First-principles data

At the DFT (r2SCAN) level, Pd₅AuSn₃ in P6₃/mcm, no. 193 shows a Fermi-level DOS including spin-orbit effects of 0.28 per eV per atom. At the DFT (r2SCAN) level, NiPd₁₄Au in Amm2, no. 38 shows a Fermi-level DOS including spin-orbit effects of 1.15 per eV per atom. According to r2SCAN+rVV10, Ti₄GeTe₈ in R3m, no. 160 has a Fermi-level DOS including spin-orbit effects of 0.38 per eV per atom. At the DFT (r2SCAN) level, Pt₇Ag₄ in Cm, no. 8 shows a Fermi-level DOS including spin-orbit effects of 0.84 per eV per atom. According to DFT (r2SCAN), La₅Rh₂Sn in I4/mcm, no. 140 has a Fermi-level DOS including spin-orbit effects of 0.83 per eV per atom. At the DFT (r2SCAN) level, Hf₃Zr₃CuSb₂ in P6̄2m, no. 189 shows a Fermi-level DOS including spin-orbit effects of 0.82 per eV per atom. At the DFT (r2SCAN) level, Pu₄PS₃ in I4/mmm, no. 139 shows a Fermi-level DOS including spin-orbit effects of 1.01 per eV per atom. At the DFT (r2SCAN) level, Sc₈PtSn₂ in C2/m, no. 12 shows a Fermi-level DOS including spin-orbit effects of 0.67 per eV per atom. At the DFT (r2SCAN) level, HfTa₅C₆ in C2/m, no. 12 shows a Fermi-level DOS including spin-orbit effects of 0.29 per eV per atom and a cohesive energy Ec including the spin-orbit interaction of 8.20 eV atom⁻¹. At the r2SCAN+rVV10 level, La₆RhSb₂ in P6̄2m, no. 189 shows a Fermi-level DOS including spin-orbit effects of 0.90 per eV per atom. According to r2SCAN+rVV10, In₂TeSe in P4mm, no. 99 has a Fermi-level DOS including spin-orbit effects of 0.38 per eV per atom. At the DFT (r2SCAN) level, YPtCuGa₂ in P4/nmm, no. 129 shows a Fermi-level DOS including spin-orbit effects of 0.53 per eV per atom.